Computed values

- HfO2:Nb,N (antipolar Pbca, Nb = 3.12% of cations, N = 1.56% of anions), σ = 0, single SQS configuration, Hf31NbO63N: GGA-PBEsol (remark: not checked against measurements) relative energy (polar Pca2_1 phase = 0) -14.5 meV per formula unit
- InGaZnO4 (P2/m), vacancy of Zn next to interstitial H, with its cations ordered, net spin 1 μB at charge 0 and 0 μB at charge -1: HSE (remark: one charge is never the lowest (negative U); the carrier changes its orbital on the way; such barriers missed their lab check, and real ones can be far lower) classical electron trapping barrier from configuration-coordinate potential energy curves, defect charge 0 before capture 0.16 eV
- Ga2S3 analogue of monolayer α-In2Se3, at +2% biaxial strain, uniform polarization reversal at fixed lattice, starting with the fourfold metal below and sixfold above, s is the path length over all atoms: r²SCAN+rVV10 (remark: not checked against measurements) height of the middle anion above the metals' mean at s = 0.31 Å 0.32 Å, height of the middle anion above the metals' mean at s = 0.73 Å 0.27 Å, height of the middle anion above the metals' mean at s = 1.01 Å 0.23 Å, height of the middle anion above the metals' mean at s = 1.34 Å 0.17 Å, height of the middle anion above the metals' mean at s = 1.64 Å 0.11 Å, height of the middle anion above the metals' mean at s = 2.01 Å 0.03 Å
- β phase of the clean GaAs(001)-c(4×4) surface, reaction 2 As (top layer) → As2(g) + a dimer vacancy (desorption of a group V dimer) at the two atoms of one dimer (bare As and bare As), central dimer of the block, 1.28 nm² surface cell: rev-vdW-DF2//r²SCAN+rVV10 (remark: not checked against measurements; for the first to leave a perfect terrace; no saddle was found) E_act 4.27 eV
- aqueous reaction HF + Si(OH)3(OSi(OH)2(NHSiH3)) → SiH3(NH2) + Si(OH)3(OSiF(OH)2), solutes in molecular (undissociated) form, 1 M in pure water, implicit solvation only: r²SCAN-D4/SMD//B3LYP-D4 (remark: checked against only a few measurements; the continuum hydrates HF too weakly) G(products) − G(reactants) at 25 °C -74.2 kJ mol⁻¹
- gas-phase reaction TaF5(py) → TaF5 + pyridine, py: pyridine: a collision-limit estimate on ωB97M-V//PBE0-D3(BJ) (remark: not checked against measurements) upper-limit estimate of log10(k∞ / s⁻¹) at T = 200 °C 2.9, upper-limit estimate of log10(k∞ / s⁻¹) at T = 300 °C 5.6, upper-limit estimate of log10(k∞ / s⁻¹) at T = 400 °C 7.5
- 4H-SiC (P63mc), interstitial F next to interstitial F, 4H polytype, charge -1, spin 1/2, about Cs symmetry, nucleus: Si with 4 C at 1.85 to 1.89 Å, 4.41 Å from the atom with the most spin: PBEsol on HSE06 geometries (remark: this charge is never the stable one; the isotropic part lacks core polarization) ²⁹Si isotropic hyperfine coupling constant -7.63 MHz, axial spin-dipolar term b of the ²⁹Si A-tensor (A∥ = a_iso + 2b) -1.20 MHz
- H-precovered Si0.5Ge0.5(001)-(2×1), reaction site excepted, reaction SiHCl3(g) → SiHCl2* + Cl* (dissociative adsorption) at the two atoms of one dimer (bare Si and bare Si), periodic surface cell, 2.46 nm²: transition-state theory on RPBE//r²SCAN+rVV10 (remark: r2SCAN+rVV10 missed its lab check on barriers; one random arrangement of the alloy) log10(rate/s⁻¹) per free site from the gas at 1 Torr, 400 °C -2.9, log10(rate/s⁻¹) per free site from the gas at 1 Torr, 600 °C -1.9, log10(rate/s⁻¹) per free site from the gas at 1 Torr, 800 °C -1.2, log10(rate/s⁻¹) per free site from the gas at 1 Torr, 1000 °C -0.7
- gas-phase reaction GeMe2(NMe2)2 → GeMe2(NMe2) + NMe2: ωB97M(2)//PBE0-D3(BJ) (remark: not checked against measurements) bond dissociation energy at 298 K (as an enthalpy) 316.3 kJ mol⁻¹
- SiBCN (amorphous, 8 at% H, model formula Si28B24N54C8H10), reaction B-N + H2O → B-OH + H-N of one molecule with one B-N bond, at one 1.46 Å bond picked for a low transition state, with the attacked B bonded to 2 N and 1 C, and the leaving N to 1 B and 2 Si at angles of 109° and 114° to the bond, before the molecule comes: r²SCAN+rVV10 (remark: the glass is a bond-switching model) attacked-B Bader charge 2.12 e, QTAIM charge of the leaving N atom -2.32 e
- gas-phase dissociative ionization e⁻ + Ga(NHMe)3 → Ga(NHMe)2 + NHMe⁺ (rearranged) + 2 e⁻: ωB97M-V//ωB97X-D3(BJ) (remark: not checked against measurements) thermochemical threshold Eth(0 K) 9.43 eV
- bare W(110) surface, reaction Hf(NMe2)4 → Hf(NMe2)3* + NMe2* (Hf(NMe2)4 = tetrakis(dimethylamido)hafnium) at a full inhibitor layer of pyridine (bound by pyridine → C5H4N* + ½ H2; 4.7 per nm²), less one molecule per cell,, simulation cell cross-section 1.48 nm²: r²SCAN+rVV10 (remark: the inhibitors move aside, over an unknown barrier) interatomic distance between the reacting hafnium and nitrogen atoms at the transition state 2.66 Å, interatomic distance between the reacting nitrogen and tungsten atoms at the transition state 2.21 Å
- As in place of one Si atom in the top plane of the Si-terminated MnP-type RhSi(011) surface, c > a > b cell setting: BEEF-vdW on rescaled rev-vdW-DF2 geometries (remark: the same calculation in rev-vdW-DF2 missed its lab check on pure metals) E_form(As_Si) with respect to AsH3(g) − 3/2 H2(g) and solid Si -0.77 eV, segregation energy ΔE_seg referenced to a like site 4.2 Å beneath the surface (negative values favour this site) -0.81 eV
- Si-doped polar orthorhombic ZrO2 (Pca2₁) with Si on 6.25% of cation sites, zero external stress, single Zr30Si2O64 SQS cell, concerted ferroelectric switching by O migration across the cation layers via Pbcm: r²SCAN+rVV10 (remark: this method missed its lab check; real films switch at far lower fields) homogeneous-switching coercive field from the path's steepest slope, forward 18.9 MV/cm, backward intrinsic coercive field (maximum-slope estimate from the switching path) 18.9 MV/cm
- AlN(0001) with 3/4 ML NH2 and 1/4 ML NH3 on the top-layer Al atoms, reaction Ru(acac)2(CO)2 → Ru(acac)2(CO)* + CO (Ru(acac)2(CO)2 = bis(acetylacetonato)dicarbonylruthenium), simulation cell cross-section 1.00 nm²: ωB97M-V//r²SCAN+rVV10 (remark: not checked against measurements; the polar slab has an unscreened field) final-state energy with products adsorbed, relative to reactants at infinite separation -0.47 eV, reaction energy between isolated reactants and isolated products -0.22 eV, E_des of the gaseous product 0.25 eV
- a-HfO2 slab with 6.7 surface OH per nm², reaction OH* + imidazole → N2C3H3* + H2O, simulation cell cross-section 1.19 nm²: optB88-vdW//r²SCAN+rVV10 (remark: not checked against measurements; one patch of a glass that a learned potential made) final-state energy with products adsorbed, relative to reactants at infinite separation -0.80 eV, reaction energy from the separated reactants to the separated products, with the surface annealed 0.58 eV
- zincblende AlAs, Cu(i) defect, defects of charge +1, ignoring scattering from mobile carriers: r²SCAN + T-matrix and Boltzmann transport (remark: this method missed its lab check on dopants that give free carriers; the defect's scattering is probably a little low) 300 K lattice thermal conductivity at a defect density of 1E17 cm-3 100 W m⁻¹ K⁻¹, kL (300 K, defect conc. 1e18 cm⁻³) 95.7 W m⁻¹ K⁻¹, κL at room temperature with 1 × 10¹⁹ defects/cm³ 73.9 W m⁻¹ K⁻¹, κph (T = 300 K, N_def = 1 × 10²⁰ cm⁻³) 33.3 W m⁻¹ K⁻¹, kL (300 K, defect conc. 1e21 cm⁻³) 12.6 W m⁻¹ K⁻¹
- gas-phase reaction Pt(CH2CHCH2)2 + HCOOH → Pt(CH2CHCH2)(HCOO) + CH3CHCH2: CCSD(T)//ωB97X-D3(BJ) (remark: the same calculation in ωB97M-V missed its lab check on transition metals' reaction enthalpies) ΔHr(T = 298 K) -3.4 kJ mol⁻¹
- gaseous GaMe2(CH2Ph), name: (benzyl)dimethylgallium: r²SCAN-D4//ωB97X-D3(BJ) (remark: this method's mean absolute error is over its lab check's limit) vertical ionisation energy (VIE) 7.74 eV
- Pt(MeCp)Me3 adsorbed on Si(110), with one H on each top Si atom, associative (non-dissociative) adsorption at 0.80 nm⁻²: r²SCAN+rVV10 min. nonbonded d(H···H), adsorbate-surface 2.36 Å
- CH3C(C)C(CC)CHCHCC(ads) → CH3C(C)C(C)CHCHCC(ads) + C(ads) on Ru(0001): rev-vdW-DF2 (remark: not checked against measurements) ΔEr (each adsorbed species calculated separately) -0.53 eV
- atomic Br adsorbed on Si-terminated C54-TiSi2(111) precovered with 8.8 Br per nm², cell cross-section 1.36 nm^2: RPBE//rev-vdW-DF2 (remark: the same calculation in rev-vdW-DF2 missed its lab check on clean surfaces; the surface itself rearranges; the layer has a lower arrangement that the search missed; the search may have missed a lower arrangement of the layer; may include a further rebuilding of the surface; the layer is metastable) Ead (negative = bound) -1.57 eV, coverage-induced change in adsorption energy from the clean surface (positive if weaker) 0.85 eV
- InSb (F-43m), extrinsic stacking fault on (111), repeated every 49 Å: HSE06 on r²SCAN geometries (remark: the cell has little or no gap; a shift away from the gap comes only from the repetition) calculated bandgap narrowing -0.008 eV, VBM shift relative to the perfect crystal 0.003 eV, conduction band offset relative to the perfect crystal (positive upward) 0.011 eV
- ferroelectric orthorhombic (Pca2_1) Hf0.5Zr0.5O2(001) sandwiched between short-circuited Si-terminated CoSi2(001) electrodes, 8 cation planes thick, ordered alloy, fluorite-type CoSi2 strained to fit the film, abrupt single-domain model, polarization counted from cubic fluorite, with 1 O removed for each outermost cation at its top interface: LDA on r²SCAN+rVV10 geometries (remark: not checked against measurements; the electrode is strained by up to 5.1%; such voltages were far off in lab checks, mostly with the wrong sign) V_built-in (top-electrode minus bottom-electrode electron barrier, zero electric displacement) -0.39 V